Simulation summary

With r2SCAN with HSE06 band edges, we obtain for the H interstitial (Hᵢ) in Zn₃MgS₄ in I4̄2m (optimal growth conditions for forming the defect) an E_form (E_F at midgap) of 1.97 eV. Calculations on interstitial Se in Cu2HfSe3 in C2/m (in the growth that favours it most) with r2SCAN with HSE06 band edges (remark: further charges may be stable) yield an E_form (E_F at midgap) of 2.14 eV. With r2SCAN with HSE06 band edges, we obtain for Ge incorporated on the P sublattice (Ge_P) in pseudocubic Si₃P₄ in P4̄3m (optimal growth conditions for forming the defect) an E_form (E_F at midgap) of 1.03 eV. With r2SCAN with HSE06 band edges, we obtain for the Pt interstitial (Ptᵢ) in diamond cubic Si (optimal growth conditions for forming the defect) (remark: further charges may be stable) an E_form (E_F at midgap) of 2.49 eV. Calculations on F incorporated on the O sublattice (F_O) in Bi₆MgO₁₆S₂ in C2 (2b site (0, 0.28, 0.5), under growth conditions most favorable to the defect) with r2SCAN with HSE06 band edges yield an E_form (E_F at midgap) of 0.12 eV. With r2SCAN+rVV10 with HSE06 band edges, we obtain for the H interstitial (Hᵢ) in AlCuP₂Se₆ in R3 (optimal growth conditions for forming the defect) an E_form (E_F at midgap) of 1.43 eV. With r2SCAN with HSE06 band edges, we obtain for the H interstitial (Hᵢ) in NbAlBaO₅ in C2/c (optimal growth conditions for forming the defect) an E_form (E_F at midgap) of -0.25 eV. Calculations on Sn on Be's site in Be2Sn2As3P in C2 (in the growth that favours it most) with r2SCAN with HSE06 band edges (remark: further charges may be stable) yield an E_form (E_F at midgap) of 1.28 eV. Calculations on a Se self-interstitial (Seᵢ) in Zn₄TeSe₃ in P4̄3m (optimal growth conditions for forming the defect) with r2SCAN+rVV10 with HSE06 band edges yield an E_form (E_F at midgap) of 2.38 eV. Calculations on Ba incorporated on the K sublattice (Ba_K) in AlLiK₂P₂ in Ibam (optimal growth conditions for forming the defect) with r2SCAN with HSE06 band edges (remark: further charges may be stable) yield an E_form (E_F at midgap) of 0.31 eV. Calculations on the H interstitial (Hᵢ) in In₃P₂O₈ in I4̄3d (optimal growth conditions for forming the defect) with r2SCAN with HSE06 band edges yield an E_form (E_F at midgap) of 1.03 eV. With r2SCAN with HSE06 band edges, we obtain for a Cd vacancy defect (Vac_Cd) in GaCdPS in R3m (optimal growth conditions for forming the defect) (remark: further charges may be stable) an E_form (E_F at midgap) of 1.61 eV. Calculations on a S self-interstitial (Sᵢ) in TiBa₃S₅ in I4/mcm (optimal growth conditions for forming the defect) with r2SCAN+rVV10 with HSE06 band edges yield an E_form (E_F at midgap) of 0.79 eV. With r2SCAN+rVV10 with HSE06 band edges, we obtain for Cr incorporated on the Mg sublattice (Cr_Mg) in BiMgBa₂Sb in Cmc2₁ (optimal growth conditions for forming the defect) an E_form (E_F at midgap) of 1.08 eV. Calculations on the H interstitial (Hᵢ) in InSb₂S₄Cl in C2/m (optimal growth conditions for forming the defect) with r2SCAN+rVV10 with HSE06 band edges (remark: further charges may be stable) yield an E_form (E_F at midgap) of 0.90 eV. With r2SCAN with HSE06 band edges, we obtain for an O vacancy defect (Vac_O) in InSiO₃ in P3̄1m (optimal growth conditions for forming the defect) an E_form (E_F at midgap) of 1.66 eV.